{"compound": "CoNi₂In", "space_group": "P4/mmm", "method": "r2SCAN", "remark": "doubtful", "cell volume per atom [Å3/atom]": 13.2}